Computed values

Compound  Space group  Method  Electronic permittivity by r2SCAN
orthorhombic KCu₂NbS₄  #40  DFT (r2SCAN)  5.01
HfS3  P21/m  DFT (r2SCAN)  6.80